Q: What does DFT (r2SCAN) give for a freestanding sheet of CuCl2 (copper(II) chloride) (uniaxial strain εyy = +2.4%, y in-plane and ⊥ shortest lattice vector) (remark: doubtful)?
A: The max. atomic spin moment ms is 0.550 μB.

Q: What does DFT (PBEsol) give for MnB2SiO6 [R-3]?
A: The max. atomic spin moment ms is 4.520 μB.

Q: What does r2SCAN+rVV10 give for Ba3FeTa2O9 [P-3m1] (+1.5% isotropic strain within the (0001) plane) (remark: doubtful: the cells may be in different spin or electronic states, so their differences needn't come from the stated change)?
A: The max. atomic spin moment ms is 3.631 μB, the energy difference ΔE with respect to the unstrained lattice is -1.231 meV/atom and the mean in-plane normal stress in the tension-positive convention is 3.126 GPa.

Q: What does DFT (r2SCAN) give for wurtz-kesterite Ag2FeSiS4 (moments aligned in the same direction)?
A: The max. atomic spin moment ms is 3.320 μB.